First-principles data

TiCuGa (Immm) by r2SCAN meta-GGA → Ti 3d orbital occupancy per atom 2.9, Ti 3d-band center vs. EF (occupied states) -1.79 eV, Cu 3d orbital occupancy per atom 9.6, Cu 3d-band center vs. EF (occupied states) -3.55 eV, Ga 4s orbital occupancy per atom 1.2, Ga 4s-band center vs. EF (occupied states) -7.15 eV
Gd2Hf2O7 (Fd-3m) by r2SCAN meta-GGA → electron density-of-states effective mass 0.71 m_e, effective conduction band density of states (300 K) 1.5e+19 cm⁻³, separation between the lowest conduction band and the next one of the same spin 0.36 eV, effective mass of holes 1.5 m_e, hole DOS mass mdh 2.3 m_e, effective density of states at the valence band edge at 300 K 9e+19 cm⁻³